First-principles data

RPBE gives a 2-atom Ti cluster on TiN(111), with a full layer of NH in the places of the next N (lowest form found, including any reaction with the surface) (remark: the same calculation in r2SCAN+rVV10 missed its lab check; it reacts with the surface, and a lower structure may well be missing; an idealized termination) an island binding energy per atom with respect to well-separated adatoms (> 0 if bound) of -0.16 eV and an excess energy per atom relative to the bulk metal of -0.74 eV.